With r2SCAN+rVV10, we obtain for BaLaMn2Se5 (P4/mmm) a band center ε_3d − E_F of occupied Mn states of -3.11 eV, an occupation n_4p per Se atom of 4.9 and a band center ε_4p − E_F of occupied Se states of -2.51 eV.
With r2SCAN+rVV10, we obtain for C20H32Cl2CuN4O12 (P-1, No. 2) a net magnetic moment μ of 0.01 μ_B/atom.
With r2SCAN+rVV10, we obtain for TlUH2Cl8 (P-1) an occupation n_6s per Tl atom of 2.0, a thallium 6s band centre (filled states only, valence band top at zero) of -3.25 eV, an occupation n_6p per Tl atom of 0.6, an occupation n_6d per U atom of 2.5, an occupation n_5f per U atom of 2.7 and a uranium 5f band centre (filled states only, valence band top at zero) of -1.24 eV.
With r2SCAN, we obtain for Sc2Mg (C2/m, No. 12) a plasma energy ħω_p of 1.83 eV, a root-mean-square Fermi velocity of 2.03 ×10⁵ m/s, a λ × ρ_0 of 34.3 ×10⁻¹⁶ Ω m², a minimum plasma frequency of 1.33 eV, a maximum plasma frequency of 2.23 eV and a resistivity × MFP along the best axis of 27.4 ×10⁻¹⁶ Ω m².
With r2SCAN, we obtain for CaNb4Se8 (C2/m) an electronic DOS at the Fermi energy of 0.058 per eV per atom.
With r2SCAN+U, we obtain for La4Cu2ZnMoO12 (C2/m, No. 12) an average QTAIM charge of La of 2.20 e, an average QTAIM charge of Cu of 1.11 e, an average QTAIM charge of Zn of 1.27 e, an average QTAIM charge of Mo of 2.79 e and an average QTAIM charge of O of -1.26 e.
With r2SCAN+rVV10, we obtain for C10H22MgO2 (C2/c, No. 15) a 11 component of the elastic stiffness tensor in Voigt notation of 20.5 GPa, a 12 component of the elastic stiffness tensor in Voigt notation of 8.6 GPa, a 13 component of the elastic stiffness tensor in Voigt notation of 8.9 GPa, a 22 component of the elastic stiffness tensor in Voigt notation of 15.7 GPa, a 23 component of the elastic stiffness tensor in Voigt notation of 11.3 GPa and a 33 component of the elastic stiffness tensor in Voigt notation of 28.7 GPa.
With r2SCAN, we obtain for Sc8Ru2Au (Imm2) a maximum ρλ over the transport axes of 72.7 ×10⁻¹⁶ Ω m².
Calculations on C14H10CdN6O6 (C2/c, No. 15) with HSE06 yield a calculated lowest direct bandgap of 3.29 eV and a calculated fundamental gap including spin–orbit effects of 3.26 eV.
Calculations on MoGaAl4 (Cmc21, No. 36) with r2SCAN yield a modulus of the gallium nuclear quadrupole coupling e²Qq/h of 12.3 MHz and a highest pure quadrupole resonance frequency of gallium of 7.02 MHz.
Calculations on TlAgHgCl5 (C2/c, No. 15) with r2SCAN+rVV10 yield a calculated fundamental gap including spin–orbit effects of 0.00 eV.
Calculations on LaTiO2N (Imma) with r2SCAN yield an energy above the hull (EAH) of 51 meV atom⁻¹, an E_coh of 6.76 eV atom⁻¹ and a calculated density of 6.32 g cm⁻³.
With r2SCAN shifted to the HSE06 gap, we obtain for Ag3IrF7 (Cm) a calculated offset of the absorption onset above the band gap of 0.09 eV, a photon energy at which the direct absorption coefficient reaches 10 μm⁻¹ of 2.06 eV, a linear absorption coefficient (direct transitions, 589 nm) of 14 per μm and a η_max of an ideal 0.5 μm thick solar cell (direct transitions only) of 25.0 %.
Calculations on C15H11N3O3 (Cc, No. 9) with r2SCAN+rVV10 yield a V/N of 9.6 Å³/atom.
With r2SCAN+rVV10 shifted to the HSE06 gap, we obtain for W3MoSe4S4 (P3m1, No. 156) a static index of refraction (electronic only) of 3.45, a high-frequency dielectric constant ε_∞ of 11.9, an index of refraction n for 589 nm light of 4.33, a long-wavelength refractive-index anisotropy of 0.720, a birefringence Δn at 589 nm of 1.595 and a photon energy at which the direct absorption coefficient reaches 1 μm⁻¹ of 1.95 eV.
With r2SCAN, we obtain for TiMo3N4 (Pm-3m, No. 221) a net magnetic moment μ of 0.06 μ_B/atom.
Calculations on WCo5Ga4 (P4/mmm, No. 123) with r2SCAN yield an occupation n_4p per Ga atom of 2.4 and a band center ε_4p − E_F of occupied Ga states of -4.79 eV.
With r2SCAN, we obtain for YAg5Al7 (Imm2) an occupation n_4d per Y atom of 2.4, a band center ε_4d − E_F of occupied Y states of -2.22 eV, an occupation n_4d per Ag atom of 9.7, a band center ε_4d − E_F of occupied Ag states of -6.10 eV, an occupation n_3p per Al atom of 2.4 and a band center ε_3p − E_F of occupied Al states of -3.90 eV.
With r2SCAN+rVV10, we obtain for C2H10N2O12S4Zn3 (C2/c) an occupation n_2p per C atom of 2.9, a carbon 2p band centre (filled states only, valence band top at zero) of -5.63 eV, an occupation n_3p per S atom of 2.1, a sulfur 3p band centre (filled states only, valence band top at zero) of -5.25 eV, an occupation n_2p per O atom of 5.0 and an oxygen 2p band centre (filled states only, valence band top at zero) of -3.66 eV.
With r2SCAN, we obtain for La3Al4Ge4 (C2/m, No. 12) an unscreened plasma energy of the conduction electrons of 3.05 eV, a smallest eigenvalue of the unscreened plasma frequency tensor of 2.50 eV, an energy of the lowest plasmon mode of 13.99 eV, a localized surface plasmon resonance quality factor −ε_1/ε_2 at 633 nm of 0.16, a solar absorptance α_s (opaque) of 41 % and a visible light transmittance of a 10 nm film of 27 %.
Calculations on CsTlRhF6 (P312, No. 149) with r2SCAN yield a d_NN(Rh–F) of 1.93 Å, a d_NN(Tl–F) of 2.61 Å and a d_NN(Cs–F) of 3.01 Å.
Calculations on CaIrZn4 (Pmma, No. 51) with r2SCAN yield a formation energy from the elements of -0.29 eV atom⁻¹.
With r2SCAN, we obtain for Pd4Cu2Au5 (C2/m) a formation energy from the elements of -0.03 eV atom⁻¹.
With r2SCAN, we obtain for Zr6RuGa2 (P-62m, No. 189) a d_NN(Zr–Ru) of 2.65 Å and a d_NN(Zr–Ga) of 2.94 Å.
With r2SCAN, we obtain for spinel AgInCr4S8 a pressure coefficient of the band gap dE_g/dP of -23.9 meV/GPa, a calculated band gap volume deformation potential of 2.11 eV, a calculated rate of change of the minimum vertical gap with the natural logarithm of volume of 1.96 eV, a normalized volume derivative of the magnetic moment, (V/M)(dM/dV) of 0.41 and a bulk modulus of 88.4 GPa.
With r2SCAN, we obtain for InNbS2 (P63/mmc, No. 194) an absorption cross section per unit volume of a small sphere in water from 400 to 700 nm of 11 μm²/μm³ and an absorption cross section per unit volume of a small sphere in water from 700 to 1350 nm of 6.4 μm²/μm³.
Calculations on Ca2RhN2 (I4/mmm, No. 139) with r2SCAN yield a maximum spin moment within an atomic sphere of 0.43 Bohr magnetons.
Calculations on Ni2Fe3Sn(PO4)6 (R3, No. 146) with r2SCAN+U yield a volume magnetization μ_0M of 0.50 T and a spin polarization of the density of states at the Fermi level of 40 %.
Calculations on Ca3Ga2Al3 (P63/mmc, No. 194) with r2SCAN yield an unscreened plasma energy of the conduction electrons of 3.45 eV, a smallest eigenvalue of the unscreened plasma frequency tensor of 3.22 eV, an energy of the lowest plasmon mode of 12.71 eV, a solar absorptance α_s (opaque) of 42 %, a visible light transmittance of a 10 nm film of 21 % and a spectral width of the hyperbolic regime of 0.00 eV.
With r2SCAN, we obtain for HfAuGa2 (P4/mmm, No. 123) an intensity reflection coefficient at 450 nm of 54 %, an intensity reflection coefficient at 550 nm of 55 %, an intensity reflection coefficient at 633 nm of 54 % and an intensity reflection coefficient at 650 nm of 53 %.
With r2SCAN, we obtain for KMg3Pd(AsO4)3 (C2/c) an occupation n_3p per K atom of 6.0, a potassium 3p band centre (filled states only, valence band top at zero) of -12.95 eV, an occupation n_4d per Pd atom of 8.6, a palladium 4d band centre (filled states only, valence band top at zero) of -2.00 eV, an occupation n_4s per As atom of 0.5 and an arsenic 4s band centre (filled states only, valence band top at zero) of -10.13 eV.
With r2SCAN, we obtain for V6Ru5Rh (C2/m, No. 12) a V/N of 13.5 Å³/atom.